Cl_O in low-density a-InGaZnO₄ (5.24 g/cm³), at an O site originally bonded to Ga at 1.81 Å, Ga at 1.86 Å, Zn at 2.00 Å by HISS (remark: a learned potential made the glass; not checked against measurements; one site in one model; the ion has left its site, so it's more like an interstitial near a neutral vacancy) => transition level ε(+1/-1) measured down from the CBM -0.28 eV